compound	case	theory	remark	result
bare W(110) surface	reaction Hf(NMe2)4 → C8H23HfN4* + H* (by C-H scission; Hf(NMe2)4 = tetrakis(dimethylamido)hafnium) at a full inhibitor layer of trimethoxy(phenyl)silane (bound by SiPh(OMe)3 → SiC9H13O3* + ½ H2; 1.3 per nm²), 1.48 nm² supercell, gas pressure 10 Pa	transition-state theory on r²SCAN+rVV10	not checked against measurements; assumes that the H is carried off; other bonds change too; with estimated vibrations	log₁₀ of the net reaction rate per surface site (s⁻¹) at 150 °C, side reactions ignored -1.9; log₁₀ of the net reaction rate per surface site (s⁻¹) at 250 °C, side reactions ignored -2.8; log₁₀ of the net reaction rate per surface site (s⁻¹) at 350 °C, side reactions ignored -3.4
a-SiO$_2$ with a surface OH coverage of 4.1 per nm²	reaction O-H* + Mo(cht)(CO)3 → O-Mo(CO)3(cht·H)* (Mo(cht)(CO)3 = tricarbonyl(cycloheptatriene)molybdenum) at a full inhibitor layer of butylphosphonic acid (bound by BuPO3H2 + OH* → PC4H10O3* + H2O; 3.4 per nm²), less one molecule per cell,, 1.45 nm² supercell, gas pressure 10 Pa	transition-state theory on rev-vdW-DF2//r²SCAN+rVV10	not checked against measurements; one patch of a glass that a learned potential made; the product can fall back, so it assumes a further step that takes 1 s; the slab has a lower form; with estimated vibrations	log₁₀ of the net reaction rate per surface site (s⁻¹) at 150 °C, side reactions ignored -24.4; log₁₀ of the net reaction rate per surface site (s⁻¹) at 250 °C, side reactions ignored -22.5; log₁₀ of the net reaction rate per surface site (s⁻¹) at 350 °C, side reactions ignored -21.1
a-TiO$_2$ with a surface OH coverage of 4.1 per nm²	reaction O-H* + Ru(tmm)(CO)3 → O-Ru(CO)3(tmm·H)* (Ru(tmm)(CO)3 = tricarbonyl(trimethylenemethane)ruthenium) at a full inhibitor layer of bis(dimethylamino)dimethylsilane (bound by SiMe2(NMe2)2 + H* → SiC4H12N* + C2H7N; 2.0 per nm²), less one molecule per cell,, 1.46 nm² supercell, gas pressure 10 Pa	transition-state theory on HSE06-D3(BJ)//r²SCAN+rVV10	not checked against measurements; one patch of a glass that a learned potential made; the product can fall back, so it assumes a further step that takes 1 s; with estimated vibrations	log₁₀ of the net reaction rate per surface site (s⁻¹) at 150 °C, side reactions ignored -6.3; log₁₀ of the net reaction rate per surface site (s⁻¹) at 250 °C, side reactions ignored -7.5; log₁₀ of the net reaction rate per surface site (s⁻¹) at 350 °C, side reactions ignored -8.5
a-Si$_3$N$_4$ with 4.3 NH$_2$/nm² and 4.3 NH/nm²	reaction RuO4 → RuO4* (in which the surface's Si-N bond parts) at a full inhibitor layer of butyltrihydroxysilane (bound by Si(nBu)(OH)3 + NH2* → SiC4H11O3* + NH3; 3.4 per nm²), 1.16 nm² supercell, gas pressure 10 Pa	transition-state theory on optB88-vdW//r²SCAN+rVV10	not checked against measurements; a structure isn't fully relaxed; from a constrained structure, not a true saddle; its edge-sharing tetrahedra may be unusually reactive; its electronic state is in doubt; one patch of a glass that a learned potential made; the final products' energy is unknown; the slab has a lower form; with estimated vibrations	log₁₀ of the net reaction rate per surface site (s⁻¹) at 150 °C, side reactions ignored -33.8; log₁₀ of the net reaction rate per surface site (s⁻¹) at 250 °C, side reactions ignored -27.1; log₁₀ of the net reaction rate per surface site (s⁻¹) at 350 °C, side reactions ignored -22.5
bare Ru(0001) surface	reaction HfCp(NMe2)3 → C11H22HfN3* + H* (by C-H scission; HfCp(NMe2)3 = (cyclopentadienyl)tris(dimethylamido)hafnium) at a full inhibitor layer of pivalic acid (bound by tBuCOOH → C5H9O2* + ½ H2; 3.8 per nm²), 1.57 nm² supercell, gas pressure 10 Pa	transition-state theory on optB88-vdW//r²SCAN+rVV10	not checked against measurements; a product has no bond to the surface, and might desorb; assumes that the H is carried off; with estimated vibrations	log₁₀ of the net reaction rate per surface site (s⁻¹) at 150 °C, side reactions ignored -21.4; log₁₀ of the net reaction rate per surface site (s⁻¹) at 250 °C, side reactions ignored -18.6; log₁₀ of the net reaction rate per surface site (s⁻¹) at 350 °C, side reactions ignored -16.7
bare amorphous Al2O3	reaction SiMe3(NMe2) → SiC4H12N* + CH3* (SiMe3(NMe2) = (dimethylamino)trimethylsilane), 1.11 nm² cell, gas at 10 Pa	transition-state theory on rev-vdW-DF2//r²SCAN+rVV10	this method missed its lab check on sticking probabilities; one patch of a glass that a learned potential made; with estimated vibrations	log₁₀ of the net reaction rate per surface site (s⁻¹) at 150 °C, side reactions ignored 0.4; log₁₀ of the net reaction rate per surface site (s⁻¹) at 250 °C, side reactions ignored 2.6; log₁₀ of the net reaction rate per surface site (s⁻¹) at 350 °C, side reactions ignored 2.4; log₁₀ of the net reaction rate per surface site (s⁻¹) at 450 °C, side reactions ignored 1.3
a-HfO$_2$ with a surface OH coverage of 6.7 per nm²	reaction O-H* + Hf(MeCp)2Me(OMe) → O-Hf(MeCp)2(OMe)* + CH4 (Hf(MeCp)2Me(OMe) = methoxo(methyl)bis(methylcyclopentadienyl)hafnium) at a full inhibitor layer of (dimethylamino)trimethylsilane (bound by SiMe3(NMe2) + H* → SiC3H9* + C2H7N; 2.5 per nm²), 1.19 nm² supercell, gas pressure 10 Pa	transition-state theory on ωB97M-V//r²SCAN+rVV10	not checked against measurements; a spectator ligand has slipped on or left its metal; a surface atom is drawn up, over an unknown barrier; one patch of a glass that a learned potential made; with estimated vibrations	log₁₀ of the net reaction rate per surface site (s⁻¹) at 150 °C, side reactions ignored -27.9; log₁₀ of the net reaction rate per surface site (s⁻¹) at 250 °C, side reactions ignored -23.5; log₁₀ of the net reaction rate per surface site (s⁻¹) at 350 °C, side reactions ignored -20.5
a-Ta$_2$O$_5$ with a surface OH coverage of 4.7 per nm²	reaction O-H* + MoOCl4 → O-MoCl4(OH)*, 1.27 nm² supercell, gas pressure 10 Pa	transition-state theory on ωB97M-V//r²SCAN+rVV10	r2SCAN+rVV10 missed its lab check on sticking probabilities; includes a surface proton's move; one patch of a glass that a learned potential made; the product can fall back, so it assumes a further step that takes 1 s; the slab has a lower form; with estimated vibrations	log₁₀ of the net reaction rate per surface site (s⁻¹) at 150 °C, side reactions ignored -11.5; log₁₀ of the net reaction rate per surface site (s⁻¹) at 250 °C, side reactions ignored -9.4; log₁₀ of the net reaction rate per surface site (s⁻¹) at 350 °C, side reactions ignored -8.9; log₁₀ of the net reaction rate per surface site (s⁻¹) at 450 °C, side reactions ignored -9.5
bare Mo(110) surface	reaction RuCpEt(CO)2 → C9H9O2Ru* + H* (by C-H scission; RuCpEt(CO)2 = dicarbonyl(cyclopentadienyl)(ethyl)ruthenium), 1.12 nm² supercell, gas pressure 10 Pa	transition-state theory on optB88-vdW//r²SCAN+rVV10	r2SCAN+rVV10 missed its lab check on sticking probabilities; with estimated vibrations	log₁₀ of the net reaction rate per surface site (s⁻¹) at 150 °C, side reactions ignored 4.2; log₁₀ of the net reaction rate per surface site (s⁻¹) at 250 °C, side reactions ignored 4.2; log₁₀ of the net reaction rate per surface site (s⁻¹) at 350 °C, side reactions ignored 4.1; log₁₀ of the net reaction rate per surface site (s⁻¹) at 450 °C, side reactions ignored 4.1
model of the native oxide film on cobalt, wurtzite CoO(0001) with bridging OH at a surface density of 5.7 nm⁻²	reaction OH* + H2 → H* + H2O, 1.40 nm² supercell, gas pressure 10 Pa	transition-state theory on optB88-vdW//r²SCAN+rVV10	r2SCAN+rVV10 missed its lab check on barriers; this method nearly closes the oxide's gap; with estimated vibrations	log₁₀ of the net reaction rate per surface site (s⁻¹) at 150 °C, side reactions ignored -6.8; log₁₀ of the net reaction rate per surface site (s⁻¹) at 250 °C, side reactions ignored -4.3; log₁₀ of the net reaction rate per surface site (s⁻¹) at 350 °C, side reactions ignored -2.7; log₁₀ of the net reaction rate per surface site (s⁻¹) at 450 °C, side reactions ignored -1.5
TiN(111) terminated by a full O overlayer where the next N plane would sit, with one H per three O	reaction Ru(tmm)(CO)3 → Ru(tmm)(CO)2* + CO (Ru(tmm)(CO)3 = tricarbonyl(trimethylenemethane)ruthenium) at a full inhibitor layer of trimethoxy(propyl)silane (bound by Si(nPr)(OMe)3 + H* → SiC5H13O2* + CH4O; 1.8 per nm²), 1.62 nm² supercell, gas pressure 10 Pa	transition-state theory on optB88-vdW//r²SCAN+rVV10	not checked against measurements; from a constrained structure, not a true saddle; the separated products may be too high; with estimated vibrations	log₁₀ of the net reaction rate per surface site (s⁻¹) at 150 °C, side reactions ignored -17.4; log₁₀ of the net reaction rate per surface site (s⁻¹) at 250 °C, side reactions ignored -14.1; log₁₀ of the net reaction rate per surface site (s⁻¹) at 350 °C, side reactions ignored -11.8
hydroxylated monoclinic ZrO2(-111), with 4.5 bridging OH per nm², carrying the product of Mo(CO)6 → Mo(CO)5* + CO	reaction Mo(CO)5* + H2 → Mo(CO)4(H2)* + CO, 1.33 nm² supercell, gas pressure 10 Pa	transition-state theory on r²SCAN+rVV10	not checked against measurements; the ligand could probably leave far faster unaided	log₁₀ of the net reaction rate per surface site (s⁻¹) at 150 °C, side reactions ignored -7.5; log₁₀ of the net reaction rate per surface site (s⁻¹) at 250 °C, side reactions ignored -5.2; log₁₀ of the net reaction rate per surface site (s⁻¹) at 350 °C, side reactions ignored -3.6; log₁₀ of the net reaction rate per surface site (s⁻¹) at 450 °C, side reactions ignored -2.5